Compound, System, Theory, Remark, Result
bare (110) face of molybdenum, "reaction [C4H9S]* + MoOF4 → F* + [C4H9S]MoOF3* at a full inhibitor layer of butanethiol (bound by BuSH → C4H9S* + ½ H2; 5.9 per nm²), 1.54 nm² cell", rev-vdW-DF2//r2SCAN+rVV10, not checked against measurements, adsorbed-product state energy with respect to the isolated reactants -0.29 eV; ΔE_rxn (separated reactants → separated products) 1.85 eV
MoO2Br2(a) + Si(a) → MoO2Br(a) + SiBr(a) on tetragonal MoSi2(112) (Si-terminated), -, rev-vdW-DF2, this method puts whole depositions too far uphill; the surface itself rearranges, reaction energy at infinite separation of the adsorbed species -0.50 eV
the reaction CH3C(O)2CHC(CH3)O* → CH3C(O)2CHC(CH2)O* + H* on Ru(10-11), -, rev-vdW-DF2, not checked against measurements, reaction energy at infinite separation of the adsorbed species -0.50 eV
the reaction CHNH* → HCN* + H* on Rh(111), -, optB88-vdW//rev-vdW-DF2, not checked against measurements, reaction energy at infinite separation of the adsorbed species 0.22 eV
elementary step CHNH2* + * → NH2* + CH* on Al-terminated Al3Ta(110), -, RPBE//rev-vdW-DF2, not checked against measurements, reaction energy at infinite separation of the adsorbed species -1.11 eV
a-Si3N4 with 4.3 NH2/nm² and 4.3 NH/nm², "reaction N-H* + HfCp(NMe2)3 → N-Hf(C5H5)(NMe2)2* + HNMe2 (HfCp(NMe2)3 = (cyclopentadienyl)tris(dimethylamido)hafnium) at a full inhibitor layer of CF3COOH (bound by CF3COOH + NH2* → C2O2F3* + NH3; 3.4 per nm²), 1.16 nm² cell", optB88-vdW//r2SCAN+rVV10, not checked against measurements; its edge-sharing tetrahedra may be unusually reactive; one patch of a glass that a learned potential made; the slab has a lower form, ΔE_rxn (separated reactants → separated products) 0.47 eV
elementary step cyclo[CH2CH2CHCHCH]* → CpH* + H* over Ni(111), -, r2SCAN+rVV10//rev-vdW-DF2, not checked against measurements, reaction energy at infinite separation of the adsorbed species -0.26 eV
a-SiO2 with an OH site density of 4.1 sites/nm², "reaction BuNH2 → C4H10N* + H* (by N-H scission, opening one of the surface's Si-O bonds; BuNH2 = butylamine), 1.45 nm² cell", optB88-vdW//r2SCAN+rVV10, not checked against measurements; one patch of a glass that a learned potential made; the slab has a lower form, adsorbed-product state energy with respect to the isolated reactants -0.65 eV
the reaction Hf(NH2)Cl* → Hf(NH2)* + Cl* on Hf/N-terminated HfN(100), -, RPBE//rev-vdW-DF2, this method puts whole depositions too far uphill; the program warned about an electronic state, reaction energy at infinite separation of the adsorbed species 0.86 eV
the reaction MoN(CO)* → Mo(CO)* + N* on Mo/N-terminated β-Mo2N(001), -, optB88-vdW//rev-vdW-DF2, this method puts whole depositions too far uphill, reaction energy at infinite separation of the adsorbed species 0.16 eV
elementary step WCl5* + Si* → WCl4* + SiCl* on W(110), -, rev-vdW-DF2, this method puts whole depositions too far uphill, reaction energy at infinite separation of the adsorbed species -0.17 eV
the reaction SiH2CH2CHCH2* → SiHCH2CHCH2* + H* on Ni/Si-terminated NiSi(111), -, optB88-vdW//rev-vdW-DF2, not checked against measurements; the surface itself rearranges, reaction energy at infinite separation of the adsorbed species -0.53 eV
a-HfO2 with an OH site density of 6.7 sites/nm², "reaction Hf(NMe2)4 → HfC8H24N4(H)* (in which the surface's O-H bond parts, with what it took from the surface in brackets; Hf(NMe2)4 = tetrakis(dimethylamido)hafnium) at a full inhibitor layer of hexamethyldisilazane (bound by SiMe3(NHSiMe3) + H* → SiC3H9* + SiC3H11N; 2.5 per nm²), 1.19 nm² cell", ωB97M-V//r2SCAN+rVV10, "not checked against measurements; a product has no bond to the surface, and might desorb; one patch of a glass that a learned potential made", adsorbed-product state energy with respect to the isolated reactants -0.92 eV
"loss of one H atom from adsorbed C2H2 to the Co(0001) surface, leaving CHC* and H*", -, rev-vdW-DF2, not checked against measurements, reaction energy at infinite separation of the adsorbed species 0.25 eV
a-Ta2O5 with an OH site density of 4.7 sites/nm², "reaction [C2H5O]* + Ru(tmm)(CO)3 → [C2H5O]Ru(tmm)(CO)2* + CO (Ru(tmm)(CO)3 = tricarbonyl(trimethylenemethane)ruthenium) at a full inhibitor layer of ethanol (bound by EtOH + OH* → C2H5O* + H2O; 4.7 per nm²), 1.27 nm² cell", ωB97M-V//r2SCAN+rVV10, not checked against measurements; one patch of a glass that a learned potential made; the slab has a lower form, ΔE_rxn (separated reactants → separated products) 1.33 eV
a-Al2O3 with an OH site density of 7.2 sites/nm², "reaction O-H* + RuCpEt(CO)2 → O-Ru(C5H5)(CO)2* + C2H6 (RuCpEt(CO)2 = dicarbonyl(cyclopentadienyl)(ethyl)ruthenium), 1.11 nm² cell", r2SCAN+rVV10, not checked against measurements; one patch of a glass that a learned potential made; the slab has a lower form, "adsorbed-product state energy with respect to the isolated reactants -1.00 eV; ΔE_rxn (separated reactants → separated products) -0.82 eV; byproduct desorption energy, E_des 0.18 eV"
reaction ring-C6* → chain-C6* on Si-terminated MnP-type RhSi(011) (axes b < a < c), "chain-C6: a chain of bare carbon atoms, ring-C6: a ring of bare carbon atoms", rev-vdW-DF2, not checked against measurements, reaction energy at infinite separation of the adsorbed species -0.59 eV
the reaction SiI2CH3* → CH3* + SiI2* on Si-terminated ZrSi2(021) (axes c < a < b), -, r2SCAN+rVV10//rev-vdW-DF2, not checked against measurements, reaction energy at infinite separation of the adsorbed species -0.33 eV
clean p(2×2)-reconstructed Si(100) surface with asymmetric dimers, "reaction GeCl4 → GeCl3* + Cl*, 1.18 nm² cell", HSE06-D3(BJ)//r2SCAN+rVV10, not checked against measurements, adsorbed-product state energy with respect to the isolated reactants -3.44 eV
the reaction AlF* → Al* + F* on Al-terminated Al3Ti(110), -, r2SCAN+rVV10//rev-vdW-DF2, this method puts whole depositions too far uphill, reaction energy at infinite separation of the adsorbed species 0.36 eV
elementary step Mo(PF3)6* + * → Mo(PF3)5* + PF3* on Si-terminated Mo3Si(110), -, optB88-vdW//rev-vdW-DF2, this method puts whole depositions too far uphill; a ligand is bound by another atom than usual, reaction energy at infinite separation of the adsorbed species -0.98 eV
the reaction SiH2F2* → SiHF2* + H* on Co/Si-terminated CoSi(100), -, r2SCAN+rVV10//rev-vdW-DF2, not checked against measurements; the slab's lower magnetic state isn't used, reaction energy at infinite separation of the adsorbed species -0.34 eV
OH-terminated a-WO3 (4.1 OH/nm²) as a model for tungsten native oxide, "reaction Ru(tmm)(CO)3 → Ru(tmm)(CO)2* + CO (Ru(tmm)(CO)3 = tricarbonyl(trimethylenemethane)ruthenium) at a full inhibitor layer of trimethoxy(propyl)silane (bound by Si(nPr)(OMe)3 + H* → SiC5H13O2* + CH4O; 2.0 per nm²), less one molecule per cell,, 1.46 nm² cell", r2SCAN+rVV10, not checked against measurements; a structure isn't fully relaxed; one patch of a glass that a learned potential made, adsorbed-product state energy with respect to the isolated reactants 0.95 eV
scission of surface-bound Co(CH2CHCH2)(CO) into surface-bound Co(CH2CHCH2) and CO on the Al/Co termination of CoAl(110), -, rev-vdW-DF2, this method puts whole depositions too far uphill; the program warned about an electronic state, reaction energy at infinite separation of the adsorbed species -0.24 eV
bare TiN(100), "reaction [C5H4N]* + Mo(PhEt)2 → [C5H4N]Mo(PhEt)* + PhEt (Mo(PhEt)2 = bis(ethylbenzene)molybdenum) at a full inhibitor layer of pyridine (bound by pyridine → C5H4N* + ½ H2; 4.5 per nm²), less one molecule per cell,, 1.78 nm² cell", r2SCAN+rVV10, not checked against measurements; a spectator ligand has slipped on or left its metal; a structure isn't fully relaxed, adsorbed-product state energy with respect to the isolated reactants 0.82 eV; ΔE_rxn (separated reactants → separated products) 1.49 eV
*CHNH → *CH + *NH on the Si-terminated (112) facet of tetragonal-phase WSi2, -, RPBE//rev-vdW-DF2, not checked against measurements; the surface itself rearranges, reaction energy at infinite separation of the adsorbed species -0.98 eV
clean TiSi2(001) with the C54 structure, "reaction Hf(NMe2)4 → C8H23HfN4* + H* (by C-H scission; Hf(NMe2)4 = tetrakis(dimethylamido)hafnium) at a full inhibitor layer of butanethiol (bound by BuSH → C4H9S* + H*; 5.1 per nm²), 1.57 nm² cell", optB88-vdW//r2SCAN+rVV10, "not checked against measurements; a product has no bond to the surface, and might desorb; the slab has a lower form", adsorbed-product state energy with respect to the isolated reactants 1.16 eV
the reaction Ta(N(CH3)2)2(NH)* → Ta(N(CH3)2)(NH)* + N(CH3)2* on N-terminated ε-TaN(10-11), -, rev-vdW-DF2, this method puts whole depositions too far uphill, reaction energy at infinite separation of the adsorbed species 0.34 eV
borosilicate glass with four B to 15 Si (modelled as Si30B8O72), "reaction Si-O + HF → Si-F + H-O of one molecule with one Si-O bond, at one 1.63 Å bond picked for a low product, with the attacked Si bonded to 4 O, and the leaving O to 1 B and 1 Si at an angle of 137° to the bond", rev-vdW-DF2 on r2SCAN+rVV10 geometries, the same calculation in r2SCAN+rVV10 missed its lab check on reaction energies; the glass is a bond-switching model, reaction energy relative to the gas-phase molecule and the pristine glass (negative = exothermic) -0.80 eV
"Cu2O(100) with a bridging OH density of 5.6 nm⁻², as a model of the native oxide on Cu", "reaction Mo(NMe2)4 → Mo(NMe2)3* + NMe2* (with further changes of bonds; Mo(NMe2)4 = tetrakis(dimethylamido)molybdenum), 1.43 nm² cell", HSE06-D3(BJ)//r2SCAN+rVV10, not checked against measurements; other bonds change too, adsorbed-product state energy with respect to the isolated reactants -1.63 eV
"loss of one H atom from adsorbed SiH3I to the Cu(111) surface, leaving SiH2I* and H*", -, rev-vdW-DF2, not checked against measurements, reaction energy at infinite separation of the adsorbed species -0.67 eV
amorphous InGaZnO4 with a surface OH concentration of 6.9 × 10¹⁴ cm⁻², "etch step HBr(g) → Br (on 1 Ga) + H (on 1 O) (HBr splitting its H-Br bond, starting over Zn and O), 1.16 nm² cell", ωB97M-V//r2SCAN+rVV10, "not checked against measurements; one patch of a glass that a learned potential made; the surface is metastable, as it has a lower form", product energy with respect to the separated reactants -1.23 eV